Calculated properties

formula, symmetry, system, method, remark, result
211 MAX phase AlNb2C, -, "Mo_Al defect, site fraction 1/8", r2SCAN meta-GGA, -, electronic density of states near the Fermi level (within about 0.4 eV) 0.414 states/eV per atom
Mg2WMoO6 (magnesium tungsten molybdenum oxide), R3, -, PBEsol+DMFT, -, maximum long-time d-shell magnetic moment in the paramagnetic phase 2.294 Bohr magnetons; max. instantaneous d moment 2.619 Bohr magnetons
Zn2PbTe4 (zinc lead telluride), Fmm2, -, PET-OMAD-S (machine-learned potential), -, volume 31 Å³/atom
V2GaC (vanadium gallium carbide), P6_3/mmc, -, AM05, -, electronic density of states near the Fermi level (within about 0.4 eV) 0.576 states/eV per atom
WTi2VC4, R-3m, "neutral C vacancy (next to 3 Ti and 3 V), 32-atom cell, from the pure elements", DFT-LDA, doubtful: it includes the strain energy of another functional's geometry, defect formation energy 0.5 eV
Hf5ZrTi2N4 (hafnium zirconium titanium nitride), P1, "F_N defect (next to 3 Hf, 2 Ti and 1 Zr), site fraction 1/12", BEEF-vdW, -, electronic density of states near the Fermi level (within about 0.4 eV) 0.494 states/eV per atom
V2IrTe6, C2/m, "(110) surface, 7.7 Å film", DFT-LDA, doubtful: it includes the strain energy of another functional's geometry, E_surf 1.0 J m-2
alpha-yttrium dicarbide, -, "W_Y defect, site fraction 1/16", MS1, -, electronic density of states near the Fermi level (within about 0.4 eV) 0.246 states/eV per atom
Y3CuAl5 intermetallic, -, "(10-10) slab, slab thickness of about 12 Å, indexed in the ordered cell, Y atoms nearest the surface replaced with Tb", GGA-PBEsol, -, electronic density of states near the Fermi level (within about 0.2 eV) 1.266 states/eV per atom; spin polarisation in the vicinity of the Fermi level -63.27 %; maximum spin magnetic moment on a single atom 5.804 Bohr magnetons
CoCu intermetallic, R-3m, "(11-20) slab, t_film = 5.0 Å", r2SCAN meta-GGA, -, calculated band-gap energy 0.0 eV
Au3Cu, Pm-3m, "Ga substituting for Cu, 1 in 8", r2SCAN meta-GGA, -, substitution energy E_sub -0.1 eV
PtSeTe, P-3m1, "neutral V_Pt defect (next to 3 Se and 3 Te), calculated in a cell of 36 atoms", rVV10, -, electronic density of states near the Fermi level (within about 0.4 eV) 0.423 states/eV per atom